DFT results

* Si, substitutional Co atom, charge 0, spin 1/2, about C3v symmetry, nucleus: Si with 4 Si at 2.35 to 2.36 Å, 5.91 Å from the atom with the most spin, mean of 3 alike: PBEsol on HSE06 geometries (remark: not fully relaxed; another electronic state than HSE06's; may be spin-contaminated; the isotropic part lacks core polarization) A_iso(²⁹Si) -17.0 MHz, b(²⁹Si) (A∥ = a + 2b) -2.86 MHz